DFT results

Hf1 O2 (space group Pca21, no. 29), interstitial C atom, ground-state configuration along the migration path / HSE06 (remark: a rival form or path lies close; not checked against measurements) / lowest diagonal component of the elastic dipole tensor in its principal axes, for charge state -2 and a Fermi level at the valence band edge (positive if it swells the crystal) 2.5 eV / middle principal elastic dipole moment at charge -2, Fermi level at VBM (sign convention: positive expands the crystal) 13.0 eV / largest eigenvalue of the defect force-dipole tensor at charge -2, with the Fermi level at the valence band edge (positive when the defect expands the lattice) 25.5 eV
amorphous In-Ga-Zn oxide (In:Ga:Zn = 5:1:6), Zn atom (neighbours O at 1.97, 1.97, 1.98 and 2.11 Å; nearest metal Zn at 2.79 Å; 2.51 Å from the defect) at an O vacancy (charge +2; the missing O was bonded to 1 In and 3 Zn; nearest metals Zn at 1.8 Å, Zn at 2.4 Å, Zn at 2.5 Å, Zn at 2.9 Å and In at 3.2 Å) / LAK on r2SCAN geometries (remark: such values missed their lab check; a learned potential made the glass) / nuclear quadrupole coupling constant C_Q of ⁶⁷Zn 21.1 MHz / quadrupolar asymmetry parameter η_Q 0.64
H⁻ production by DEA to gas-phase AsHF2 with AsF2 as the neutral fragment / CCSD(T)//ωB97X-D3(BJ) (remark: not checked against measurements) / E_th (thermochemical, 0 K) 2.16 eV
SiClI + Cl channel of gas-phase SiCl2I dissociation / ωB97M-V//ωB97X-D3(BJ) (remark: not checked against measurements) / D_0 2.80 eV
Ru2 Si1 (space group Pnma, no. 62) / rev-vdW-DF2 / formation energy from the elements -0.35 eV per atom
fourth intermediate in the aqueous cleavage of the Si-N bond of Si(NH2)3-NHSiH3 (a cluster model of silicon nitride) by water (helped by H3PO4), 3 further explicit waters, etchant at 1 mol/L, associative path; at this point: adduct / ωB97M-V/SMD//B3LYP-D4 / Si-N WBO (bond to leaving group) 0.54 / partial charge on the central Si from IAO population analysis 1.75 e / charge of the departing N atom in the intrinsic atomic orbital basis -0.98 e / Si–O Wiberg index for the newly created bond 0.79
interstitial F in a non-crystalline In-Ga-Zn mixed oxide (In:Ga:Zn = 1:1:4 by moles of metal), site where it relaxes to a fluoride ion in the -1 charge state, d(F–Ga) = 2.00 Å, d(F–Zn) = 2.14, 2.50 Å, E_F = E_C, μ_F = ½E(F2) / HSE06 (relaxed in HSE06) (remark: a learned potential made the glass; not checked against measurements; one site in one model) / energy of formation for charge state -1 -3.11 eV
low-density a-InGaZnO4 (ρ = 5.24 g/cm³), 24 Ga atoms, non-defective cell, melt-quench realization 7 / r²SCAN (remark: not checked against measurements; a learned potential made the glass) / average initial-state chemical shift in Ga 1s binding energy for the 22 sites that are 4-fold coordinated by oxygen, referenced to the mean over all gallium sites 0.02 eV